Pca2₁ HfO2 with Sr on 3.12% and Nb on 6.25% of the cation sites, no applied stress, random alloy modelled by one Hf29Nb2SrO64 SQS, single-domain, axis convention: 1 the longest axis, 3 parallel to P on the fluorite-referenced branch | GGA-PBEsol (remark: not checked against measurements) | piezoelectric tensor component d33: -2.0 pm/V | piezoelectric tensor component d31: -3.3 pm/V | piezoelectric tensor component d32: -1.9 pm/V | piezoelectric tensor component d15: -2.4 pm/V | piezoelectric tensor component d24: 8.8 pm/V | effective thin-film piezoelectric constant d33,f, clamped in plane, along c: -3.63 pm/V
aluminum-substituted ZrO2 in the ferroelectric o-phase (Pca21) with a cation doping level of 12.5%, a compensating vacancy concentration of 3.12% of O sites and sequential dopant filling of adjacent (001) cation layers, zero stress, Zr28Al4O62 supercell, single domain, axis 1 ∥ long axis, axis 3 ∥ P (fluorite reference) | HSE (remark: not checked against measurements; the polar phase is strongly distorted; uncertain, as one strain is very soft) | piezoelectric tensor component d33: -11.0 pm/V | piezoelectric tensor component d31: -42.7 pm/V | piezoelectric tensor component d32: -11.2 pm/V | piezoelectric tensor component d15: -64.9 pm/V | piezoelectric tensor component d24: 16.1 pm/V
polar orthorhombic (Pca21) Hf0.5Zr0.5O2 with La on 6.25% of the cation sites and H on 3.12% of the anion sites, no applied stress, random alloy modelled by one Hf15Zr15La2O62H2 SQS, single-domain, axis convention: 1 the longest axis, 3 parallel to P on the fluorite-referenced branch | HSE (remark: not checked against measurements) | piezoelectric tensor component d33: -1.9 pm/V | piezoelectric tensor component d31: -4.5 pm/V | piezoelectric tensor component d32: -1.9 pm/V | piezoelectric tensor component d15: -4.4 pm/V | piezoelectric tensor component d24: 5.5 pm/V | effective thin-film piezoelectric constant d33,f, clamped in plane, along c: -3.65 pm/V
Pca2₁ HfO2 with Y on 12.5% and W on 6.25% of the cation sites, no applied stress, random alloy modelled by one Hf26Y4W2O64 SQS, single-domain, axis convention: 1 the longest axis, 3 parallel to P on the fluorite-referenced branch | r2SCAN+rVV10 (remark: not checked against measurements) | piezoelectric tensor component d33: -2.7 pm/V | piezoelectric tensor component d31: -4.6 pm/V | piezoelectric tensor component d32: -1.9 pm/V | piezoelectric tensor component d15: -3.6 pm/V | piezoelectric tensor component d24: 6.7 pm/V | effective thin-film piezoelectric constant d33,f, clamped in plane, along c: -4.52 pm/V
wurtzite Al0.67Sc0.33N with Ca on 4.17% of the cation sites and Hf on 4.17% of the cation sites, stress-free, one quasi-random Al28Sc16Hf2Ca2N48 cell, single domain | r²SCAN (remark: the same calculation in r2SCAN+rVV10 missed its lab check) | piezoelectric tensor component d33: 25.1 pm/V | piezoelectric tensor component d31: -9.2 pm/V | piezoelectric tensor component d15: -2.6 pm/V | effective thin-film piezoelectric constant d33,f, clamped in plane, along c: 12.71 pm/V
Pca2₁ Hf0.5Zr0.5O2 with Mg on 6.25% and Ta on 12.5% of the cation sites, no applied stress, random alloy modelled by one Hf13Zr13Ta4Mg2O64 SQS, single-domain, axis convention: 1 the longest axis, 3 parallel to P on the fluorite-referenced branch | r²SCAN (remark: not checked against measurements) | piezoelectric tensor component d33: -1.9 pm/V | piezoelectric tensor component d31: -6.6 pm/V | piezoelectric tensor component d32: -1.9 pm/V | piezoelectric tensor component d15: -4.6 pm/V | piezoelectric tensor component d24: 7.5 pm/V | effective thin-film piezoelectric constant d33,f, clamped in plane, along c: -3.94 pm/V
polar orthorhombic (Pca21) HfO2 with Mg on 6.25% of the cation sites and Mo on 6.25% of the cation sites, stress-free, one quasi-random Hf28Mg2Mo2O64 cell, single domain, axis 1 the long one and 3 along the polarization as counted from fluorite | r2SCAN+rVV10 (remark: not checked against measurements) | piezoelectric tensor component d33: -2.1 pm/V | piezoelectric tensor component d31: -5.3 pm/V | piezoelectric tensor component d32: -1.7 pm/V | piezoelectric tensor component d15: -4.0 pm/V | piezoelectric tensor component d24: 7.6 pm/V | effective thin-film piezoelectric constant d33,f, clamped in plane, along c: -4.00 pm/V
w-ZnO with 2.08% Zr and 2.08% compensating vacancies on the cation sublattice, single-domain, fully relaxed Zn46ZrO48 supercell, one special quasi-random structure | r2SCAN+rVV10 (remark: this method missed its lab check) | piezoelectric tensor component d33: 14.9 pm/V | piezoelectric tensor component d31: -6.9 pm/V | piezoelectric tensor component d15: -13.4 pm/V | effective thin-film piezoelectric constant d33,f, clamped in plane, along c: 7.30 pm/V
polar orthorhombic (Pca21) HfO2 with N on 3.12% of the anion sites and H on 3.12% of the anion sites, stress-free, Hf32O60N2H2 cell, single domain, axis 1 the long one and 3 along the polarization as counted from fluorite | r²SCAN (remark: not checked against measurements) | piezoelectric tensor component d33: -0.8 pm/V | piezoelectric tensor component d31: -3.3 pm/V | piezoelectric tensor component d32: -1.8 pm/V | piezoelectric tensor component d15: -3.2 pm/V | piezoelectric tensor component d24: 6.0 pm/V | effective thin-film piezoelectric constant d33,f, clamped in plane, along c: -2.32 pm/V
polar orthorhombic (Pca21) HfO2 with Tb on 6.25% of the cation sites and compensating vacancies on 1.56% of the O sites, stress-free, one quasi-random Hf30Tb2O63 cell, single domain, axis 1 the long one and 3 along the polarization as counted from fluorite | r²SCAN (remark: not checked against measurements) | piezoelectric tensor component d33: -1.7 pm/V | piezoelectric tensor component d31: -3.3 pm/V | piezoelectric tensor component d32: -1.9 pm/V | piezoelectric tensor component d15: -3.3 pm/V | piezoelectric tensor component d24: 6.6 pm/V | effective thin-film piezoelectric constant d33,f, clamped in plane, along c: -3.26 pm/V
polar orthorhombic (Pca21) HfO2 with La on 6.25% of the cation sites and H on 3.12% of the anion sites, stress-free, one quasi-random Hf30La2O62H2 cell, single domain, axis 1 the long one and 3 along the polarization as counted from fluorite | r2SCAN+rVV10 (remark: not checked against measurements) | piezoelectric tensor component d33: -2.4 pm/V | piezoelectric tensor component d31: -2.9 pm/V | piezoelectric tensor component d32: -1.8 pm/V | piezoelectric tensor component d15: -2.9 pm/V | piezoelectric tensor component d24: 5.8 pm/V | effective thin-film piezoelectric constant d33,f, clamped in plane, along c: -3.92 pm/V
wurtzite Zn0.67Mg0.33O with Ca on 16.7% of the cation sites, stress-free, one quasi-random Zn24Mg16Ca8O48 cell, single domain | GGA-PBEsol (remark: the same calculation in r2SCAN+rVV10 missed its lab check) | piezoelectric tensor component d33: 33.4 pm/V | piezoelectric tensor component d31: -13.7 pm/V | piezoelectric tensor component d15: -10.5 pm/V | effective thin-film piezoelectric constant d33,f, clamped in plane, along c: 13.17 pm/V
polar orthorhombic (Pca21) HfO2 with Si on 3.12% of the cation sites and Ce on 3.12% of the cation sites, stress-free, one quasi-random Hf30SiCeO64 cell, single domain, axis 1 the long one and 3 along the polarization as counted from fluorite | r²SCAN (remark: not checked against measurements; uncertain, as one strain is very soft) | piezoelectric tensor component d33: -1.9 pm/V | piezoelectric tensor component d31: -6.0 pm/V | piezoelectric tensor component d32: -1.4 pm/V | piezoelectric tensor component d15: -5.7 pm/V | piezoelectric tensor component d24: 12.0 pm/V
Pca2₁ HfO2 with Ca on 6.25% and W on 6.25% of the cation sites, no applied stress, random alloy modelled by one Hf28Ca2W2O64 SQS, single-domain, axis convention: 1 the longest axis, 3 parallel to P on the fluorite-referenced branch | LDA (remark: not checked against measurements) | piezoelectric tensor component d33: -2.7 pm/V | piezoelectric tensor component d31: -2.1 pm/V | piezoelectric tensor component d32: -1.6 pm/V | piezoelectric tensor component d15: -1.6 pm/V | piezoelectric tensor component d24: 8.0 pm/V | effective thin-film piezoelectric constant d33,f, clamped in plane, along c: -3.96 pm/V
polar orthorhombic (Pca21) HfO2 with Ca on 3.12% of the cation sites and W on 3.12% of the cation sites, stress-free, one quasi-random Hf30CaWO64 cell, single domain, axis 1 the long one and 3 along the polarization as counted from fluorite | r²SCAN (remark: not checked against measurements) | piezoelectric tensor component d33: -1.6 pm/V | piezoelectric tensor component d31: -5.6 pm/V | piezoelectric tensor component d32: -1.6 pm/V | piezoelectric tensor component d15: -4.1 pm/V | piezoelectric tensor component d24: 6.8 pm/V | effective thin-film piezoelectric constant d33,f, clamped in plane, along c: -3.50 pm/V
charge-compensated Gd/Ti co-doped polar orthorhombic Hf0.5Zr0.5O2 (Pca2_1) with Gd on 6.25% and Ti on 3.12% of cation sites and vacancies on 1.56% of O sites, no applied stress, random alloy modelled by one Zr15Hf14Gd2TiO63 SQS, single-domain, axis convention: 1 the longest axis, 3 parallel to P on the fluorite-referenced branch | r²SCAN (remark: not checked against measurements; uncertain, as one strain is very soft; functionals disagree widely) | piezoelectric tensor component d33: -1.2 pm/V
Pca2₁ HfO2 with Sr on 3.12% and Ta on 6.25% of the cation sites, no applied stress, random alloy modelled by one Hf29Ta2SrO64 SQS, single-domain, axis convention: 1 the longest axis, 3 parallel to P on the fluorite-referenced branch | r2SCAN+rVV10 (remark: not checked against measurements) | piezoelectric tensor component d33: -2.1 pm/V | piezoelectric tensor component d31: -3.0 pm/V | piezoelectric tensor component d32: -1.8 pm/V | piezoelectric tensor component d15: -2.2 pm/V | piezoelectric tensor component d24: 7.2 pm/V | effective thin-film piezoelectric constant d33,f, clamped in plane, along c: -3.64 pm/V
polar orthorhombic Hf0.5Zr0.5O2 doped with 3.12% Mg (cation-site basis) with both compensating (1.56%) and uncompensated (1.56%) vacancies on the O sites, no applied stress, random alloy modelled by one Zr16Hf15MgO62 SQS, single-domain, axis convention: 1 the longest axis, 3 parallel to P on the fluorite-referenced branch | r²SCAN (remark: not checked against measurements) | piezoelectric tensor component d33: -1.4 pm/V | piezoelectric tensor component d31: -2.3 pm/V | piezoelectric tensor component d32: -2.2 pm/V | piezoelectric tensor component d15: -0.8 pm/V | piezoelectric tensor component d24: 12.0 pm/V | effective thin-film piezoelectric constant d33,f, clamped in plane, along c: -2.72 pm/V
polar Pca2₁ Hf0.5Zr0.5O2 containing Ag on 6.25% of cation sites together with compensating O-site vacancies on 4.69% of O sites, no applied stress, random alloy modelled by one Hf15Zr15Ag2O61 SQS, single-domain, axis convention: 1 the longest axis, 3 parallel to P on the fluorite-referenced branch | r2SCAN+rVV10 (remark: not checked against measurements; functionals disagree widely) | piezoelectric tensor component d33: -0.8 pm/V | effective thin-film piezoelectric constant d33,f, clamped in plane, along c: -1.35 pm/V
wurtzite AlN with Mg on 25% of the cation sites and Hf on 25% of the cation sites, with the dopants filling whole columns along c, stress-free, Al24Mg12Hf12N48 cell, single domain | GGA-PBEsol (remark: the same calculation in r2SCAN+rVV10 missed its lab check) | piezoelectric tensor component d33: 33.9 pm/V | piezoelectric tensor component d31: -11.8 pm/V | piezoelectric tensor component d15: -2.0 pm/V | effective thin-film piezoelectric constant d33,f, clamped in plane, along c: 17.88 pm/V
polar orthorhombic (Pca21) Hf0.5Zr0.5O2 with C on 1.56% of the anion sites and compensating vacancies on 1.56% of the O sites, no applied stress, random alloy modelled by one Hf16Zr16CO62 SQS, single-domain, axis convention: 1 the longest axis, 3 parallel to P on the fluorite-referenced branch | r²SCAN (remark: not checked against measurements) | piezoelectric tensor component d33: -0.8 pm/V | piezoelectric tensor component d31: -3.5 pm/V | piezoelectric tensor component d32: -1.9 pm/V | piezoelectric tensor component d15: -2.8 pm/V | piezoelectric tensor component d24: 9.4 pm/V | effective thin-film piezoelectric constant d33,f, clamped in plane, along c: -2.41 pm/V
polar orthorhombic (Pca21) Hf0.5Zr0.5O2 with Y on 3.12% of the cation sites and F on 1.56% of the anion sites, no applied stress, random alloy modelled by one Zr16Hf15YO63F SQS, single-domain, axis convention: 1 the longest axis, 3 parallel to P on the fluorite-referenced branch | r²SCAN (remark: not checked against measurements) | piezoelectric tensor component d33: -1.7 pm/V | piezoelectric tensor component d31: -3.6 pm/V | piezoelectric tensor component d32: -2.3 pm/V | piezoelectric tensor component d15: -3.4 pm/V | piezoelectric tensor component d24: 7.5 pm/V | effective thin-film piezoelectric constant d33,f, clamped in plane, along c: -3.47 pm/V